- C4H2N2S4 (P21/c), at 4.5 GPa: DFT-LDA N(E) within ~0.4 eV of E_F 0.218 states/eV per atom
- GaCo5C2 (Immm), (001)-plane biaxial strain: +0.5%: DFT (PBEsol) distance from C to its farthest first-shell neighbor 2.125 Å, out-of-plane strain ε_⊥ for the (001) orientation -0.621 %